According to SevenNet-0 (machine-learned potential), InGaPSb (No. 25) (under biaxial strain of +2.4% in the (100) plane, other dimensions fixed) has a strain energy per atom of 10.11 meV atom⁻¹ and an average in-plane stress (σxx + σyy)/2 (tensile > 0) of 2.257 GPa.